Calculated properties

Formula	System	Theory	Remark	Result
low-cristobalite SiO2(101) carrying 4.9 single (Q³) SiOH groups per 100 Å²	reaction O-GaMe2* + glycol → O-GaMe(OCH2CH2OH)* + CH4 (co-reactant's ligand exchange; following O-H* + GaMe3 → O-GaMe2* + CH4; the grafted Ga is bonded to one O and one OH of the surface), 1.63 nm² surface cell	HSE06-D3(BJ)//r2SCAN+rVV10 with a ωB97M-V cluster correction	not checked against measurements; includes a rearrangement of the surface	adsorption energy prior to reaction (negative values indicate binding) -1.20 eV
Si(001)-(2×1):Cl surface, apart from the reacting sites	reaction PH2C(CH3)3(g) → PH2* + C(CH3)3* (dissociative adsorption) at the two atoms of one dimer (bare Si and bare Si), surface cell area 2.36 nm²	HSE06-D3(BJ)//r2SCAN+rVV10	not checked against measurements	adsorption energy prior to reaction, negative for binding -2.27 eV; energy of the product relative to the separated reactants -2.63 eV
hydroxylated m-HfO2(-111), OH_t = 2.3 nm⁻² and OH_br = 2.3 nm⁻² (t = terminal, br = bridging)	reaction O-H* + Cu(hfac)(vtms) → O-Cu(vtms)* + Hhfac (first ligand exchange; vtms = vinyltrimethylsilane), surface cell area 1.31 nm²	ωB97M-V//r2SCAN+rVV10	not checked against measurements; a bond of the adsorbed molecule has already changed; other bonds change too	adsorption energy prior to reaction, negative for binding -2.21 eV
clean Ge(001)-2×1	reaction Si4H10(g) → Si2H5* + Si2H5* (dissociative adsorption; the two halves go to facing atoms of two dimer rows) at whichever two nearby dimer atoms give the lowest path (bare Ge and bare Ge), 2.56 nm² cell	r2SCAN+rVV10	not checked against measurements	adsorption energy prior to reaction, negative for binding -0.87 eV; energy of the product relative to the separated reactants -1.82 eV; reaction energy at the most stable site found, from separated reactants to product -2.04 eV
β-Si3N4(0001) with respective NH2 and NH surface densities of 6.0 and 6.0 nm⁻²	reaction N-H* + SiH3(NsBu2) → N-SiH3* + HNsBu2 (first ligand exchange; NsBu2 = di-sec-butylamido), 1.50 nm² surface cell	RPBE//r2SCAN+rVV10	not checked against measurements	adsorption energy prior to reaction (negative values indicate binding) 0.67 eV; E(separated products) − E(separated reactants) -0.38 eV; reaction energy ΔEr before product desorption, referenced to the separated reactants 0.34 eV; gaseous product desorption energy -0.72 eV
clean GaAs(110)	reaction Si2H6(g) → SiH3* + SiH3* (dissociative adsorption; SiH3 goes to the Ga atom and SiH3 to the As atom) at two top atoms that face each other across a trough (bare Ga and bare As), 1.35 nm² cell	r2SCAN+rVV10	not checked against measurements	adsorption energy prior to reaction, negative for binding -0.62 eV; energy of the product relative to the separated reactants -0.40 eV